{"formula": "MoOF", "sg": "P3m1, No. 156", "xc": "r2SCAN+U+rVV10 and HSE06", "ε_inf": 4.24, "phonon contribution to the static permittivity": 3.61, "real part of the refractive index": 2.06, "optical anisotropy Δn": 0.363, "reflectivity below the band gap": 0.120, "electronic dipole polarizability [Å³ per formula unit]": 4.72}
{"formula": "phosphorus nitride imide", "sg": "P2/c, No. 13", "xc": "HSE06 hybrid DFT", "ε_inf": 3.55, "real part of the refractive index": 1.88, "optical anisotropy Δn": 0.059, "reflectivity below the band gap": 0.094, "electronic dipole polarizability [Å³ per formula unit]": 4.09}
{"formula": "aurous chloride", "sg": "I41/amd, No. 141", "xc": "r2SCAN and r2SCAN+rVV10", "ε_inf": 5.24, "phonon contribution to the static permittivity": 0.45, "real part of the refractive index": 2.29, "optical anisotropy Δn": 0.016, "reflectivity below the band gap": 0.154, "electronic dipole polarizability [Å³ per formula unit]": 6.78}
{"formula": "BaMn(SeO4)2", "sg": "R-3, No. 148", "xc": "r2SCAN+U and HSE06", "ε_inf": 3.00, "phonon contribution to the static permittivity": 5.89, "real part of the refractive index": 1.73, "optical anisotropy Δn": 0.041, "reflectivity below the band gap": 0.072, "electronic dipole polarizability [Å³ per formula unit]": 16.3}